Calculated properties

HfZrGe₂O₈ in I4̄, neutral oxygen vacancy defect (site 1 of 2), 24-atom cell, chemical potentials of the pure elements by DFT (LDA) (remark: doubtful: it includes the strain energy of another functional's geometry) => defect formation energy 4.47 eV
C11b WSi₂, neutral silicon vacancy defect, W-rich chemical potentials, 27 atoms per supercell, biaxial ε_∥ = -0.5% in (001) by PET-MAD-S 1.6 (machine-learned potential) => defect formation energy 1.28 eV
HfTi₃O₈ in Cmmm, neutral oxygen vacancy defect (site 1 of 3), 24-atom cell, chemical potentials of the pure elements by MACE-MPA-0+D3(BJ) (machine-learned potential) => defect formation energy 4.72 eV
Ta2WMoP4 in Amm2, neutral Ta vacancy (site 1 of 2), 24-atom cell, from the pure elements by PET-MAD-S 1.6 (machine-learned potential) => defect formation energy 2.32 eV
MnFe₂Al in I4/mmm, neutral iron-on-manganese antisite defect, 32-atom cell, chemical potentials of the pure elements by DFT (PBEsol) => defect formation energy 0.35 eV
Ba2PbTiO6 in Fm-3m, neutral O vacancy, 30-atom cell, from the pure elements by vdW-DF-cx => defect formation energy 2.45 eV
WMoTe₄ in P6̄m2, neutral tungsten vacancy defect, 24-atom cell, chemical potentials of the pure elements by PET-MAD-S 1.6 (machine-learned potential) (remark: doubtful: it includes the strain energy of another functional's geometry) => defect formation energy 2.14 eV
AlGaP2 in P-4m2, neutral H interstitial, 32-atom cell, from the pure elements by DFT (LDA) (remark: doubtful: it includes the strain energy of another functional's geometry) => defect formation energy 1.53 eV
WC-type NbN, neutral boron interstitial defect, 36-atom host supercell, N-rich regime by PW91 (remark: doubtful: it includes the strain energy of another functional's geometry) => defect formation energy 4.77 eV
MgSnO₂ in P2₁/m, neutral oxygen vacancy defect (next to 4 Sn), 32-atom cell, chemical potentials of the pure elements by PBE+D3(BJ) => defect formation energy 4.14 eV
C49 HfSi2 in Cmcm, neutral Si vacancy (next to 4 Hf and 4 Si), 30-atom cell, Si-rich by WC (remark: doubtful: it includes the strain energy of another functional's geometry) => defect formation energy 1.78 eV
GeSi3 in P3m1, neutral Si vacancy (next to 3 Ge and 1 Si), 36-atom cell, Ge-rich by PET-OMat-S (machine-learned potential) => defect formation energy 2.86 eV